DFT results

Q: What does r²SCAN give for monoclinic Ti7O11 (space group C2/m)?
A: The calculated VBM–CBM gap is 0.00 eV.

Task: estimate the r²SCAN result for the (10-1) face of monoclinic Cs6Sn2O7 (space group P21/c).
Answer: surface energy per unit area 0.32 J/m2